DFT results

r²SCAN+rVV10 predicts that the (111) surface of monoclinic HfO2 (space group P21/c) has a surface energy per unit area of 1.7 J m-2. PBEsol gives the (311) facet of Hg$_{2}$Ti$_{4}$N (space group Fd$\bar{3}$m) a surface energy per unit area of 1.5 J m-2. r2SCAN predicts that the (10$\bar{1}$2) facet of Ti$_{3}$InN$_{2}$ (space group P6$_{3}$/mmc) has a surface energy per unit area of 1.7 J m-2. r²SCAN+rVV10 predicts that the (11-2) surface of CdAu2GeTeSe3 (space group Cm) has a surface energy per unit area of 0.3 J m-2. r2SCAN gives the (100) facet of Al$_{5}$Pd$_{2}$Sr (space group Immm) a surface energy per unit area of 1.3 J m-2. r²SCAN+rVV10 gives the (010) facet of beta-GaO$_{2}$H a surface energy per unit area of 1.0 J m-2. r2SCAN predicts that the (331) facet of Cd$_{3}$Zr$_{3}$O (space group Fd$\bar{3}$m) has a surface energy per unit area of 1.4 J m-2. r2SCAN predicts that the (10$\bar{1}$0) facet of CuHf$_{2}$N (space group P6$_{3}$/mmc) has a surface energy per unit area of 1.7 J m-2. r²SCAN+rVV10 gives the (110) facet of SiF$_{4}$ (space group I$\bar{4}$3m) a surface energy per unit area of 0.1 J m-2. r²SCAN+rVV10 predicts that the (11-20) surface of Ba2BiSbO6 (space group R-3) has a surface energy per unit area of 0.9 J m-2. r2SCAN gives the (111) facet of IrCr$_{3}$N (space group Pm$\bar{3}$m) a surface energy per unit area of 2.4 J m-2. r²SCAN+rVV10 gives the (112) facet of kesterite ZnAg$_{2}$GeS$_{4}$ (space group I$\bar{4}$) a surface energy per unit area of 0.7 J m-2. r²SCAN+rVV10 gives the (11$\bar{2}$) facet of C$_{3}$AsN$_{3}$F$_{8}$ (space group C2/c) a surface energy per unit area of 0.1 J m-2. r2SCAN gives the (211) surface of NaMn7O12 (space group Im-3) a surface energy per unit area of 1.4 J m-2. r2SCAN gives the (210) facet of Os$_{2}$Zr$_{4}$N (space group Fd$\bar{3}$m) a surface energy per unit area of 2.4 J m-2. r2SCAN predicts that the (101) surface of TbAl4 (space group Imma) has a surface energy per unit area of 1.3 J m-2. r²SCAN+rVV10 predicts that the (10$\bar{1}$1) facet of SbN$_{9}$ (space group R$\bar{3}$) has a surface energy per unit area of 0.2 J m-2. r2SCAN gives the (011) facet of Mo$_{2}$KSbO$_{8}$ (space group P$\bar{1}$) a surface energy per unit area of 0.2 J m-2. r2SCAN gives the (01-1) surface of Li3Cu8 (space group P-1) a surface energy per unit area of 1.2 J m-2. r2SCAN gives the (21$\bar{3}$0) facet of In$_{3}$Rh$_{2}$Y$_{3}$ (space group P$\bar{6}$2m) a surface energy per unit area of 1.2 J m-2. r²SCAN+rVV10 gives the (230) facet of wurtz-stannite SnCdLi$_{2}$S$_{4}$ a surface energy per unit area of 0.4 J m-2. r2SCAN gives the (10-1) surface of Bi3SbS6 (space group P21/m) a surface energy per unit area of 0.2 J m-2. r²SCAN+rVV10 gives the (20-1) surface of Li2B2Se5 (space group C2/c) a surface energy per unit area of 0.5 J m-2. r²SCAN+rVV10 gives the (101) facet of LaPbSe$_{3}$ (space group P2$_{1}$/c) (remark: perhaps lowered by a distortion) a surface energy per unit area of 0.3 J m-2.